First-principles data

[r²SCAN] Zr2CBr2 MXene: formation energy from the elements = -1.45 eV atom⁻¹
[HSE06] CdCu2SiTe2Se2 in #5: computed band-gap energy = 1.36 eV
[r²SCAN] NbCu3Se2S2 in #35, (110) slab: γ_surf = 0.48 J/m²
[r²SCAN] CuGe64 in #166, interstitial helium atom (He(i)): He binding energy (one added atom) = -0.84 eV, excess volume of the cell with one added He atom over the pristine cell = 4.5 Å3, ΔM_tot of the cell on adding one He atom = 0.00 μB